DFT results

crystal, symmetry, theory, result
Ni2Fe3Te3, Cmcm, r2SCAN meta-GGA, ρ_calc 7.76 g/cc; energy above the lowest-energy combination of other phases 294 meV per atom; cohesive energy per atom 3.62 eV/atom; DOS(EF) 0.51 per eV per atom
Sc2W3N6, P63/mcm, r2SCAN meta-GGA, ρ_calc 10.15 g/cc; cohesive energy per atom 6.83 eV/atom
CrFe2NiB4, Pmma, r2SCAN meta-GGA, ρ_calc 6.84 g/cc; energy above the lowest-energy combination of other phases 11 meV per atom; cohesive energy per atom 5.58 eV/atom; DOS(EF) 0.36 per eV per atom
Ta₄CuC, "P2₁3, #198", r2SCAN meta-GGA, ρ_calc 14.79 g/cc; energy above the lowest-energy combination of other phases 181 meV per atom; cohesive energy per atom 7.39 eV/atom; DOS(EF) 0.94 per eV per atom
WRh3As5, P21/c, r²SCAN+rVV10, ρ_calc 9.77 g/cc; energy above the lowest-energy combination of other phases 115 meV per atom; cohesive energy per atom 4.97 eV/atom; DOS(EF) 0.18 per eV per atom
La₃MoS₆, "Pnnm, #58", r²SCAN+rVV10, ρ_calc 5.14 g/cc; energy above the lowest-energy combination of other phases 65 meV per atom; cohesive energy per atom 5.78 eV/atom
Mg₃VN₂Se₂, "Pc, #7", r²SCAN+rVV10, ρ_calc 3.99 g/cc; energy above the lowest-energy combination of other phases 82 meV per atom; cohesive energy per atom 4.46 eV/atom; DOS(EF) 0.14 per eV per atom
Cu₆Ni₃W₄S₂₀, "C2, #5", r²SCAN+rVV10, ρ_calc 5.73 g/cc; cohesive energy per atom 4.52 eV/atom; DOS(EF) 0.173 per eV per atom
Ta₃Ni₄WTe₄, "P2/m, #10", r²SCAN+rVV10, ρ_calc 10.55 g/cc; energy above the lowest-energy combination of other phases 66 meV per atom; cohesive energy per atom 5.56 eV/atom; DOS(EF) 0.63 per eV per atom
Cu2Ga2O5, P-1, r2SCAN meta-GGA, ρ_calc 5.98 g/cc; energy above the lowest-energy combination of other phases 24 meV per atom; cohesive energy per atom 4.55 eV/atom
MgGeAs₂, "Pna2₁, #33", r²SCAN+rVV10, ρ_calc 4.18 g/cc; cohesive energy per atom 3.34 eV/atom
YCo, "R-3m, #166", r2SCAN meta-GGA, ρ_calc 5.36 g/cc; energy above the lowest-energy combination of other phases -20 meV per atom; cohesive energy per atom 4.54 eV/atom; DOS(EF) 0.58 per eV per atom